crystal & space group & case & measured & theory & remark & result \\
\hline
AgAl & P63/mmc & on the lattice of CoAl & - & DFT-PBEsol & - & ρ × λ parallel to the c axis 9.000 10⁻¹⁶ Ω m² \\
Cr2FeRuN & P4/mmm & - & - & PET-OMat-S (machine-learned potential) & - & volume per atom 11 Å3/atom \\
tetragonal ordered In$_{0.5}$Ga$_{0.5}$Bi & P4/mmm, No. 123 & +3% (001) biaxial strain & - & DFT (LDA) & - & volume per atom 27 Å3/atom \\
hexagonal intermetallic Mg$_{2}$Ag$_{3}$In$_{3}$ & P$\bar{6}$m2, No. 187 & +2.4% biaxial strain parallel to (0001), zero out-of-plane strain & - & DFT-PBEsol & - & DOS within ~0.2 eV of E$_{F}$ 0.308 states/eV per atom \\
tetragonal lithium lead nitride (LiPbN) & P4$_{2}$/mmc, No. 131 & - & - & DFT-PBE & without LO-TO splitting & maximum zone-center phonon frequency (no LO-TO splitting) 716 1/cm \\
indium phosphide (InP) & - & - & density 4.78 g/cm³ (zincblende), a = 5.869 Å (sphalerite, 291.15 K) & DFT-PBE & - & mass density 4.580 g/cm3; ⟨d$_{NN}$⟩ 2.580 Å; lattice constant a 5.958 Å; ⟨d⟩ from the In site to its 4 NNs 2.580 Å \\
AlBN2 & P3m1 & at 1.5 GPa & - & PBE+D3(BJ) & - & lattice constant a 2.688 Å; lattice parameter c 20.33 Å; mass density 2.578 g/cm3; ⟨d$_{NN}$⟩ 1.684 Å; shortest center-to-vertex distance in the B coordination polyhedron 1.552 Å; longest B–neighbour distance in the first coordination sphere 1.584 Å \\
orthorhombic AgSbF$_{2}$Br$_{2}$ & Pmn2$_{1}$, No. 31 & - & - & PBE+D3(BJ) & - & volume per atom 22 Å3/atom \\
W2MoGeSi5 & Fmm2 & +2.4% biaxial strain in the (001) plane & - & PW91 & doubtful & DOS within ~0.2 eV of E$_{F}$ 0.090 states/eV per atom \\
orthorhombic HFeS$_{2}$ & Cmcm, No. 63 & P = 6 GPa & - & SCAN & doubtful & DOS within ~0.2 eV of E$_{F}$ 0.621 states/eV per atom \\
orthorhombic TlAgTeO$_{3}$ & Iba2, No. 45 & +2.25% shear deformation between [100] and [010] & - & rev-vdW-DF2 & - & hole effective mass (harmonic mean over directions) 4.507 mₑ; strain energy 0.224 meV/atom; shear stress τ 0.174 GPa \\
trigonal iron nickel silicide (FeNi$_{3}$Si$_{2}$) & P$\bar{3}$m1, No. 164 & - & - & DFT-PBE & - & volume per atom 11 Å3/atom \\
trigonal zinc mercury sulfide (Zn$_{5}$HgS$_{6}$) & P3m1, No. 156 & lattice parameters set to Cd$_{5}$HgS$_{6}$ values & - & DFT-PBEsol & - & hole effective mass (harmonic mean over directions) 0.362 mₑ \\
orthorhombic cobalt tungsten phosphide (CoWP) & Pnma, No. 62 & +1% (001) biaxial strain & - & SevenNet-l3i5 (machine-learned potential) & - & strain energy 2.211 meV/atom; average in-plane stress (tensile positive) 2.867 GPa \\
rhombohedral MoS$_{2}$ & - & +1.5% shear deformation between [0001] and [11$\bar{2}$0] & - & PBE+D3(BJ) & - & lowest zone-centre optic mode frequency (negative when imaginary) 285.2 1/cm \\
cubic hafnium nickel germanide (Hf$_{4}$Ni$_{7}$Ge$_{6}$) & Im$\bar{3}$m, No. 229 & - & - & PET-OMat-S (machine-learned potential) & - & volume per atom 14 Å3/atom \\
MgSnO3 & R3c & -3% uniaxial strain along [0001], other dimensions held & - & DFT-PBEsol & - & lowest zone-centre optic mode frequency (negative when imaginary) 194.0 1/cm \\
tetragonal hafnium tantalum germanide (HfTaGe$_{2}$) & P4/mmm, No. 123 & - & - & DFT-r2SCAN & - & lowest zone-centre optic mode frequency (negative when imaginary) 61.11 1/cm \\
GeSiO$_{3}$ & - & two-dimensional crystal & - & DFT-PBE & - & IP 5.9 eV \\
CuIn2GeO6 & P-6m2 & - & - & rSCAN & - & DOS within ~0.2 eV of E$_{F}$ 0.081 states/eV per atom; degree of spin polarisation around E$_{F}$ -46.91 %; maximum local spin moment 0.732 μB \\
cubic intermetallic Ac$_{2}$ZnPb & Fm$\bar{3}$m, No. 225 & - & - & LAK & - & DOS within ~0.2 eV of E$_{F}$ 0.777 states/eV per atom; average Fermi velocity 4.500 10⁵ m/s \\
Pb2FeN2 & I4/mmm & - & - & PET-OMat-S (machine-learned potential) & doubtful: it includes the strain energy of another functional's geometry & formation energy from the elements 0.6 eV/atom \\
tetragonal ordered Sn$_{0.5}$Si$_{0.5}$C & P$\bar{4}$m2, No. 115 & +3% (110) biaxial strain & - & GW (G₀W₀@PBE) & - & computed direct gap E$_{g}$,dir 2.423 eV \\
cubic sodium thallium lithium sulfide (NaTl$_{3}$Li$_{4}$S$_{4}$) & P$\bar{4}$3m, No. 215 & - & - & DFT (LDA) & - & formation energy from the elements -0.8 eV/atom \\